DFT results

formula	case	functional	Pb–O distance to the 3 nearest O neighbors [Å]	Pb–O stretching force constant for the 3 nearest O neighbors [eV/Å²]	interatomic distance r(Pb–O) to the 4th closest O atom [Å]	Pb–O stretching force constant for the 4th nearest O atom [eV/Å²]	Pb–O distance (5th to 6th nearest O atoms) [Å]	bond-stretching force constant k between Pb and its 5th through 6th closest O atoms [eV/Å²]
monoclinic gallium sesquioxide	lead on the gallium site, octahedral Ga site, charge +1	DFT-PBEsol	2.11	10.0	2.18	7.0	2.21	5.5